Q: What does MS0 give for C2Cl4N3P in Cmcm (remark: doubtful)?
A: The mean electron effective mass is 5.29 m_e.

Q: What does LDA give for O1-NiO2 ([11-20], [1-100] shear strain component = +3.38%) (remark: doubtful)?
A: The mean electron effective mass is 0.64 m_e.

Q: What does AK13 give for CsInS2 in R-3m (with the lattice vectors of CsScS2)?
A: The mean electron effective mass is 0.55 m_e.

Q: What does r²SCAN give for MgMn2Hg2Te5 in Cm?
A: The mean electron effective mass is 0.08 m_e.

Q: What does HSE06 give for HgCoC4N4Se4 in I-4 (+1.6% biaxial strain in the (001) plane)?
A: The mean electron effective mass is 5.78 m_e.

Task: estimate the r²SCAN result for GeCO4 in I-4.
Answer: mean electron effective mass 0.61 m_e

Q: What does r²SCAN give for Cs2Hg2Br2I3Cl in Pm (+1.6% uniaxial strain along [001], other dimensions held) (remark: doubtful: the cell may not be fully relaxed)?
A: The mean electron effective mass is 0.59 m_e.

Q: What does AM05 give for CsO3Cl in R3m?
A: The mean electron effective mass is 1.45 m_e.

Task: estimate the HSE06 result for CuGaSi2O6 in R3 (at 20 GPa).
Answer: mean electron effective mass 0.40 m_e

Q: What does LDA give for ScInS2 in P6_3/mmc?
A: The mean electron effective mass is 0.41 m_e.

Task: estimate the PBEsol result for FrK2NbO4 in I-42m ([110], [001] shear strain component = +1.5%).
Answer: mean electron effective mass 0.51 m_e

Task: estimate the r²SCAN result for BaAl2ZrO6 in P2_1/c.
Answer: mean electron effective mass 0.96 m_e

Q: What does GLLB-SC give for PbCdSe2 in P6_3mc (-4.5% strain applied along the [11-20] axis)?
A: The mean electron effective mass is 0.30 m_e.

Task: estimate the rev-vdW-DF2 result for CO2 in P4_2/mnm (at 8 GPa).
Answer: mean electron effective mass 0.94 m_e

Task: estimate the optB88-vdW result for CdSnCl6 in R-3.
Answer: mean electron effective mass 0.41 m_e

Task: estimate the revTPSS result for palmierite-type Ba3Nb2O8 (+1% (0001) biaxial strain).
Answer: mean electron effective mass 0.43 m_e

Q: What does TASK give for CsRb3S2 in P-4m2?
A: The mean electron effective mass is 0.42 m_e.

Q: What does r2SCAN+D3(BJ)-ATM give for C10H8N2S in P-1 (at 3 GPa)?
A: The mean electron effective mass is 2.34 m_e.

Task: estimate the r2SCAN+D3(BJ) result for C8H7AsO2 in P2_1.
Answer: mean electron effective mass 2.75 m_e

Q: What does PBEsol give for Rb2SnBrI3 in I4mm?
A: The mean electron effective mass is 0.14 m_e.

Task: estimate the SCAN result for W2MoSe4Te2 in P3m1 (-0.75% (0001) biaxial strain).
Answer: mean electron effective mass 0.45 m_e

Task: estimate the r²SCAN result for Pb4CdS2Te3 in Cm (at 2 GPa).
Answer: mean electron effective mass 0.24 m_e

Q: What does r²SCAN give for Ta3NbO10 in Cm (+0.8% (001) biaxial strain) (remark: doubtful)?
A: The mean electron effective mass is 0.47 m_e.

Task: estimate the r2SCAN+rVV10 result for CdGe2O5 in P-1.
Answer: mean electron effective mass 0.26 m_e